DFT results

| Formula | Space group | Method | Result | lab value |
|---|---|---|---|---|
| CaBiBrCl | R-3m | r²SCAN+rVV10 | net spin moment 0.0 μ_B/atom | - |
| Ta2Cr3Al15 | Fmmm | GGA-PBE | formation energy per atom -0.2 eV atom⁻¹ | - |
| (NO2)BiF6 | Cmmm | r²SCAN+rVV10 | mean atomic volume 14 Å³ per atom | - |
| YCrO3 | Pnma | GGA-PBE | theoretical band gap 1.5 eV | - |
| CaCu5-type ThCo5 | - | GGA-PBE | net spin moment 1.0 μ_B/atom | saturation moment per atom = 0.783 μB (0 K) |
| Ba2SiS4 | Pnma | DD-r²SCANH with spin-orbit coupling | theoretical band gap 4.9 eV | - |
| NiAs-type IrSn | P63/mmc | r²SCAN | incompressibility 173 GPa | - |
| CsCoMoCl6 | F-43m | r²SCAN+U | max. atomic moment 2.70 Bohr magnetons; magnetization 0.28 T; energy gain of the FM state over the most stable alternative spin configuration 3 meV per magnetic atom | - |